PBE run on GeSc2Se2Te2 [I-4m2], -2% biaxial strain in the (001) plane finished: theoretical direct gap E_g,dir = 0.425 eV
PET-OMAD-S (machine-learned potential) run on Cd2Bi [P6/mmm, no. 191] finished: average volume per atom = 24.9 A^3/atom
PBE run on HfTiN2 [P4/nmm] (remark: without LO-TO splitting) finished: ω_max(Γ) = 609 cm-1
PBE+D3 run on CaMgAsI [Pmm2], +1.5% biaxial strain in the (001) plane finished: average volume per atom = 36.1 A^3/atom
PBEsol run on ordered NaTa0.5Nb0.5O3 [Fm-3m, no. 225] finished: ρ = 5.620 g cm⁻³, nearest-neighbor distance averaged over all atoms = 2.135 Å, unit cell dimension a = 7.892 Å, average nearest-neighbor distance at the 12-coordinate Na site = 2.790 Å
LDA run on TaWMo [Fmm2, no. 42], biaxially strained by -0.8% in the (001) plane finished: unit cell dimension a = 3.137 Å, b = 4.473 Å, c-axis length = 13.46 Å, ρ = 16.20 g cm⁻³, nearest-neighbor distance averaged over all atoms = 2.701 Å, smallest first-neighbour distance of tungsten = 2.685 Å
LDA run on wurtzite BN, uniaxial strain ε = -1% along [1-100] finished: average transverse strain = 0.100 %
optB88-vdW run on Pb2CGe [P-4m2, no. 115] finished: ΔH_f = 0.92 eV atom⁻¹